- Sn4SeTe3 in P2/c, neutral Te vacancy (site 3 of 3), 32-atom cell, from the pure elements: mBEEF (remark: doubtful: it includes the strain energy of another functional's geometry) formation energy 1.30 eV
- NaAg2SbBr6 in R3, neutral native Ag interstitial, 30 atoms per supercell, pure elements as reference: r2SCAN meta-GGA formation energy 1.69 eV
- Sn4As3S in Cmmm, neutral vacant As site (site 2 of 2), 32 atoms per supercell, pure elements as reference: AM05 (remark: doubtful: it includes the strain energy of another functional's geometry) formation energy 0.74 eV
- Na2PbGeSe4 in Cm, neutral Pb-on-Se antisite (site 2 of 3), 32-atom cell, from the pure elements: PET-OMAD-S (machine-learned potential) formation energy 2.18 eV
- W5Mo3 in Pmm2, neutral O interstitial, W-rich case, periodic cell with 32 atoms: DFT-LDA (remark: doubtful: it includes the strain energy of another functional's geometry) formation energy -1.11 eV
- Mg2ScTaO6 in R3, neutral Sc vacancy, 40-atom cell, from the pure elements: MACE-MPA-0 (machine-learned potential) formation energy 12.11 eV
- SrCa2Zn2Ga2 in R-3m, neutral vacant Zn site, 28 atoms per supercell, pure elements as reference: HSE06 hybrid DFT (remark: doubtful: it includes the strain energy of another functional's geometry) formation energy 1.22 eV
- Sr2SnGe2 in P4/mbm, neutral Sn-on-Ge antisite, 30-atom cell, from the pure elements: r2SCAN meta-GGA (remark: doubtful: the cell's symmetry or starting geometry may have kept it from a lower structure) formation energy 0.10 eV
- ScNi6P4 in P-6m2, neutral C interstitial, 33 atoms per supercell, pure elements as reference: MACE-MPA-0 (machine-learned potential) formation energy 2.65 eV
- In6AsSb5 in C2, neutral Sb vacancy (site 5 of 5), 36-atom cell, from the pure elements: HSE06 hybrid DFT (remark: doubtful: it includes the strain energy of another functional's geometry) formation energy 2.95 eV
- Ta4NbV3C8 in Pmm2, neutral Ta vacancy (site 1 of 3), 32-atom cell, from the pure elements: PET-MAD-S 1.6 (machine-learned potential) formation energy 4.42 eV
- Sc4AsSbBi2 in P2/m, neutral vacant Sc site (next to 2 As, 3 Bi and 1 Sb), 32 atoms per supercell, pure elements as reference: DFT (PBEsol) formation energy 3.41 eV
- Cd3Hg4ZnTe8 in Pm, neutral Cd vacancy (site 3 of 3), 32-atom cell, from the pure elements: r²SCAN+D4 formation energy 2.30 eV
- Al6P3AsSb2 in Pm, neutral As-on-Sb antisite (site 1 of 2), 24 atoms per supercell, pure elements as reference: r2SCAN meta-GGA formation energy -0.82 eV
- PbCd5S2Se4 in Cm, neutral H interstitial, 36 atoms per supercell, pure elements as reference: DFT (PBEsol) formation energy 1.11 eV
- LaNiCu11 in P-1, neutral vacant Cu site (next to 12 Cu, 1 La and 1 Ni), 26 atoms per supercell, pure elements as reference: HSE06 hybrid DFT (remark: doubtful: it includes the strain energy of another functional's geometry) formation energy 0.82 eV